First-principles data

r²SCAN predicts that monoclinic lithium yttrium tungstate (LiYW₂O₈) (P2/c) has a bulk modulus of 92 GPa. r2SCAN+rVV10 gives rhombohedral Nb₂CuAl₃ (R3̄m) a bulk modulus of 166 GPa. r²SCAN gives trigonal Ca₉Ge₃O₂ (P3̄m1) a bulk modulus of 52 GPa. r2SCAN+rVV10 gives cubic In₃GaP₄ (P4̄3m) a bulk modulus of 75 GPa. r²SCAN gives cubic Mn₃Co₈Si₅ (Pm3̄m) a bulk modulus of 238 GPa. r2SCAN+rVV10 gives NdP3O9 (C2221) a bulk modulus of 78 GPa. r2SCAN+rVV10 predicts that orthorhombic LaBiSb (Cmce) has a bulk modulus of 56 GPa. r²SCAN gives rhombohedral UHfZr₂C₄ (R3m) a bulk modulus of 212 GPa. r²SCAN predicts that monoclinic Ba₃ZnO₄ (P2₁/m) has a bulk modulus of 77 GPa. r2SCAN+rVV10 predicts that AgZnGaTe3 (C2221) has a bulk modulus of 50 GPa. r²SCAN predicts that cubic Lu₆Zn₂₃ (Fm3̄m) has a bulk modulus of 91 GPa. r²SCAN gives tetragonal KNa₂PS₄ (P4̄2₁c) a bulk modulus of 24 GPa. r²SCAN gives Sr2Ti2As2OF2 (I4/mmm) a bulk modulus of 81 GPa. r²SCAN gives A15 Mo3Si (Pm-3n) a bulk modulus of 265 GPa. r²SCAN predicts that monoclinic LiCaZn (C2/m) has a bulk modulus of 27 GPa. r2SCAN+rVV10 gives cubic In₄GeSe₄ (Pa3̄) a bulk modulus of 33 GPa.